rhombohedral In2Pd3S2 [#166], neutral O_i center, 28-atom supercell, elemental reference states | DFT-LDA (remark: doubtful: it includes the strain energy of another functional's geometry) | formation energy -0.9 eV
rhombohedral CuHf2InO6 [#146] | N12 | calculated widest gap near the Fermi level 1.404 eV | calculated gap between filled and empty levels 1.404 eV
Zr2ZnN [R-3m], (11-20) surface, 6.5 Å film | DFT (PBEsol) | density of states within about 0.2 eV of the Fermi level 0.748 states/eV per atom
RbC2O2 [P-1], As substituting for C, 1 in 12 | hybrid DFT (HSE06) | calculated widest gap near the Fermi level 2.078 eV | calculated gap between filled and empty levels 1.490 eV | net spin moment of the cell 1 μB | largest spin moment on one atom 0.168 μB
Mg2CuInS4 [I-42m], Cl substituting for S, 1 in 16 | hybrid DFT (HSE06) (remark: doubtful: a missing or small moment may come from starting with too little spin, or none) | calculated widest gap near the Fermi level 1.526 eV | calculated gap between filled and empty levels 0.000 eV
rhombohedral Cu2MgPtSc4(10-10) surface [#166], 6.7 Å thick film | hybrid DFT (HSE06) | calculated band gap 0.0 eV
YAlSi [I41md], (110) surface, 4.3 Å film | r2SCAN+SOC | calculated band gap 0.0 eV
rhombohedral MoNi2Si3 [#160], Sb_Si center (site 2 of 3), 1 out of 12 | DFT (PBEsol) | substitution energy 1.5 eV
GaAl3N3As [P3m1], (11-20) surface, 6.5 Å film | v2-sregTM | electron affinity 3.8 eV
rhombohedral AgMg4PdPt2(11-20) surface [#166], 9.0 Å thick film | hybrid DFT (HSE06) (remark: doubtful: it includes the strain energy of another functional's geometry) | surface energy 1.1 J/m2
tetragonal Ag4RhSc5(101) surface [#123], 6.5 Å thick film | optB88-vdW (remark: doubtful: it includes the strain energy of another functional's geometry) | surface energy 1.4 J/m2
monoclinic NbP2Ta(010) surface [#7], 14.1 Å thick film | DFT (r2SCAN) | ionization energy 4.1 eV
orthorhombic As4B2In3P(100) surface [#44], 7.6 Å thick film | HISS | ionization energy 4.6 eV
orthorhombic In3Ni5RhSn3 [#25], Ga_Sn center (next to 3 In, 4 Ni and 2 Rh), 1 out of 6 | DFT (r2SCAN) | substitution energy -0.2 eV
rhombohedral NbNi2Sn2Y [#160], neutral Sn_i center, 24-atom supercell, elemental reference states | LAK (remark: doubtful: it includes the strain energy of another functional's geometry) | formation energy 3.7 eV
tetragonal CuIrMg4 [#123], neutral Mg_Cu center, supercell size: 24 atoms | hybrid DFT (HSE06) | density of states within about 0.4 eV of the Fermi level 0.229 states/eV per atom
monoclinic AlLaO8Ta2 [#3] | DFT (r2SCAN) | formation energy -3.3 eV/atom
rhombohedral Al7Pd2Y3 [#166] | rMGGAC | density of states within about 0.4 eV of the Fermi level 0.420 states/eV per atom
UB2O6 [C2], sheet, 2 layers | rVV10 | calculated band gap 2.3 eV
monoclinic HfN4TiZr2(010) surface [#12], 6.3 Å thick film | AM05 | density of states within about 0.2 eV of the Fermi level 0.461 states/eV per atom
monoclinic GaGe2V5 [#15], neutral Va_V center (6-fold site), 32-atom supercell, elemental reference states | SG4 (remark: doubtful: it includes the strain energy of another functional's geometry) | formation energy 2.6 eV
PtNi2Si3 [R3m] | DFT (PBEsol) | density of states within about 0.4 eV of the Fermi level 0.412 states/eV per atom
trigonal Al2C2MoNb3 [#156], Cr_Nb center (site 1 of 3), 1 out of 12 | rev-vdW-DF2 | density of states within about 0.4 eV of the Fermi level 0.452 states/eV per atom
tetragonal O4Sr5 [#87] | DFT (r2SCAN) | volume 20 Å³/atom
tetragonal B2V2Zr(100) surface [#139], 10.2 Å thick film | DFT (PBEsol) | mean distance to the nearest neighbour 2.098 Å | distance between the film's outermost nuclei 8.469 Å | shortest distance between two atoms 1.695 Å
orthorhombic ClO2SbSr [#63], neutral Sb_Sr center, 30-atom supercell, elemental reference states | PET-OMat-S (machine-learned potential) | formation energy 5.2 eV
trigonal Se8SnTaTi2 [#156] | HSE06+D3(BJ) | formation energy -0.9 eV/atom
Y2Pd4GaSn3 [C222], Pt substituting for Pd (site 2 of 3), 1 in 12 | hybrid DFT (HSE06) | substitution energy -0.1 eV
orthorhombic AlCoTi [#63] | DFT (r2SCAN) | formation energy -0.4 eV/atom
Ga4AlAs4Sb [R3m] | DFT (PBEsol) | lowest optical phonon at the zone centre (negative if imaginary) 37.31 cm⁻¹
tetragonal Al4Cr2Zr(101) surface [#139], 11.8 Å thick film | SevenNet-l3i5 (machine-learned potential) | surface energy 1.7 J/m2
orthorhombic Al3As2BP2 [#25], neutral Va_B center, supercell size: 72 atoms | hybrid DFT (HSE06) (remark: doubtful) | net spin moment of the cell 0.473 μB | largest spin moment on one atom 0.040 μB